compound, space group, functional, remark, CBM effective mass [m0]
Sr2ZrPdO6, "Fm-3m, no. 225", DFT-LDA, doubtful, 0.39